With DFT-PBEsol, we obtain for the band of the symmetric Cu-O stretch of O bonded to three Cu and Ru (2 modes per cell) at the reacting site after the step RuO4 → RuO3* + O* on bare Cu(111) surface (cell covering 0.9 square nanometres) (remark: such values missed their lab check in r2SCAN+rVV10; the product may have lower forms) an intensity-weighted ⟨ν̃_harm⟩ of 358 cm⁻¹.